Computed values

orthorhombic MoTc₃Al₂B₄ (space group Amm2), wavelength: 633, thickness: 10 by r²SCAN → chroma C* 2, solar absorptance of a flat surface 50 %, visible light transmittance of a film 10 nm thick 13 %, width of the photon-energy interval showing hyperbolic behaviour 0.00 eV, ΔR between polarizations at 633 nm 12 points
rhombohedral Ba₂Zn₃Se (space group R3̄m), wavelength: 633, thickness: 10 by GGA-PBE → chroma C* 21, solar absorptance of a flat surface 50 %, visible light transmittance of a film 10 nm thick 61 %, width of the photon-energy interval showing hyperbolic behaviour 1.01 eV, ΔR between polarizations at 633 nm 29 points